Calculated properties

crystal, space group, case, theory, remark, result
gas-phase silyl group transfer between GeCl4 and Si2H6 producing GeCl3SiH3 and SiH3Cl, -, -, ωB97X-D3(BJ), -, reaction entropy at 298 K and 1 bar 17.2 J/(mol K); zero-point contribution to the reaction enthalpy 2.5 kJ/mol
CH3C(C)(CH3)NH2 adsorbed on Ir(111), -, -, r²SCAN+rVV10//rev-vdW-DF2, the same calculation in rev-vdW-DF2 missed its lab check, "formation energy (against CH4(g), NH3(g) and H2(g)) 2.04 eV"
scission by aqueous HF2⁻ of the Ti–N bond in a Ti(OH)3-NHTi(OH)3 cluster modeling the oxidized surface of titanium nitride, -, "3 additional explicit water molecules, 1 M etchant, pathway in which the metal first binds the incoming group", B3LYP-D4/C-PCM, "this method missed its lab check; the metal has fewer neighbors than in many solids, so may react far more easily than its film; the metal may hold too few waters; ωB97M-V's barriers on metals are below measured ones; forms with a further bridge, which can be much lower, were left out", Gibbs energy rise at 25 °C (between the two points that set ωB97M-V's barrier) 36.9 kJ/mol
reaction Cu(P(CH3)3)(acac)* → Cu(acac)* + P(CH3)3* on Al-terminated θ-CuAl2(001), -, acac: acetylacetonate, harmonic transition-state theory on r²SCAN+rVV10//rev-vdW-DF2, "the same calculation in rev-vdW-DF2 missed its lab check on barriers; a bond is so stretched that an adsorbate may be little more than its pieces; the barrier may be far too high, as the path may not begin at the reactant's lowest pose", log10 of the forward rate constant in s⁻¹ (200 °C) 3.5; log10 of the forward rate constant in s⁻¹ (300 °C) 5.1; log10 of the forward rate constant in s⁻¹ (400 °C) 6.2
a-SiO2 (4.1 OH/nm²), -, "reaction RuCpEt(CO)2 → Ru(C5H5)Et(CO)* + CO (RuCpEt(CO)2 = dicarbonyl(cyclopentadienyl)(ethyl)ruthenium), 1.45 nm² of surface per supercell", r²SCAN+rVV10, one patch of a glass that a learned potential made; the slab has a lower form, length of the new Ru-O bond in the product 2.29 Å
bimolecular gas-phase exchange Ti(CH3)Cl3 + AlH3 → TiHCl3 + AlH2(CH3), -, -, PBE0-D3(BJ)//ωB97X-D3(BJ), not checked against measurements; a lower saddle may exist, "transition-state enthalpy at 298 K (relative to the separated reactants, singlet path, step 2 of 2) -55.8 kJ/mol"
Si(111) covered by 1 ML H (one per top Si atom), -, "etch step (*Si)SiH3 + HCl(g) → *SiH + SiH3Cl(g) (HCl breaking the last Si-Si back bond), periodic surface cell, 1.15 nm² in area", r²SCAN+rVV10, this method missed its lab check on barriers, "activation barrier (from the adsorbed state) 1.35 eV; transition-state energy (relative to the separated reactants) 1.21 eV; reverse barrier (from the adsorbed products) 1.99 eV; overall barrier (largest rise from any state to a later one, desorption included) 1.35 eV"
orthorhombic Al2Ti, Cmmm, "randomly distributed Ti vacancies, 6.2 defects per 100 lattice sites, i.e. 19% of the Ti sublattice", PBEsol, -, "root-mean-square displacement of the atoms from their lattice sites 0.06 Å; largest principal strain against the perfect crystal at equal volume (in any cell, uncertain by up to 2 points) 1.1 %"
vitreous MgSiO3, -, "reaction Si-O + H2O → Si-OH + H-O of one molecule with one Si-O bond, average of 3 typical bonds", r²SCAN+rVV10, "barely checked against measurements; a learned potential made the glass; probably about 0.2 eV too low, to judge by coupled cluster on molecules; the search is unsure in glasses with a metal; at some sites the attacked bond doesn't fully break", transition-state energy (relative to the free gas and the empty glass) 1.26 eV
fcc-Rh(111)/F/fcc-Rh(111) with an interfacial F areal density of 3.6 nm⁻², -, "bottom-to-top order, close-packed directions parallel, both leads aligned", PBEsol + Landauer transport, the same calculation in r2SCAN missed its lab check on sharp joins of pure metals; an idealized interface; its magnetic state is unsure, specific resistance of one spin channel alone (spin up) 0.338 fΩ m²; specific resistance of one spin channel alone (spin down) 0.338 fΩ m²
Cl-passivated Si(001)-(2×1), -, "neutral As atom on Si's site, slab model with a 2.36 nm² lateral cell", rev-vdW-DF2//r²SCAN+rVV10, r2SCAN+rVV10 missed its lab check, "segregation energy from the ninth atomic layer to the sixth atomic layer (negative if favourable) 0.01 eV; segregation energy from the ninth atomic layer to the top atomic layer, with that site's Cl gone to the gas as ½ Cl2 (negative if favourable) 0.74 eV"
amorphous In-Ga-Zn-O (In:Ga:Zn = 3:2:1), -, "In atom (neighbours O at 2.13, 2.19, 2.20 and 2.30 Å; H at 1.77 Å; nearest metal Ga at 2.92 Å; 1.77 Å from the defect) at an O vacancy holding one H (charge -1; as H on metal; the missing O was bonded to 2 In and 1 Zn; nearest metals In at 2.0 Å, Zn at 2.3 Å, In at 2.5 Å, Ga at 2.8 Å and Ga at 3.4 Å)", r²SCAN ΔSCF, "not checked against measurements; a learned potential made the glass; it may ionize in a larger cell; metals trap two of the electrons, and in HSE06 such forms are almost never as stable as charge +1; without the cell's charged background, about 0.2 eV higher per unit of positive charge", core-level In 3d binding-energy shift (relative to its element's mean in the defect-free film) 0.55 eV
"orthorhombic antipolar ZrO2 (space group No. 61, Pbca) containing titanium on 6.25% of its cation sites", -, "film constrained in plane to the (001) net of the polar phase, biaxially strained by +3%, own lowest-energy orientation, alloy modeled by one Zr30Ti2O64 SQS", LDA, not checked against measurements, energy relative to the polar Pca21 film -16.5 meV per formula unit
gas-phase silyl group transfer between RhCl3 and SiH4 producing Rh(SiH3)Cl2 and HCl, -, -, ωB97X-D3(BJ), -, H-Si distance (reacting bond in the second reactant) 1.48 Å; H-Si Mayer bond order (reacting bond in the second reactant) 0.96
coincidence interface of NiAl(110) with bcc Ta(110), -, "2:3 interface supercell, azimuthal rotation 0°, misfit strain of 0.1% and 0.1% taken up by Ta", r2SCAN, not checked against measurements; an idealized interface, "work of cleaving inside the NiAl, leaving its interfacial layer attached 3.53 J/m²"
tetragonal Hf2Zn, I4/mmm, after r2SCAN structural relaxation, HSE06 + Boltzmann transport with a constant mean free path, not checked against measurements, "transverse orbital magnetoresistance Δρ/ρ (averaged over three axes, with field times mean free path at 100 T nm) 0.69 %; transverse orbital magnetoresistance Δρ/ρ (averaged over three axes, with field times mean free path at 1000 T nm) 29 %; longitudinal orbital magnetoresistance Δρ/ρ (averaged over three axes, with field times mean free path at 100 T nm) 0.33 %; longitudinal orbital magnetoresistance Δρ/ρ (averaged over three axes, with field times mean free path at 1000 T nm) 16 %"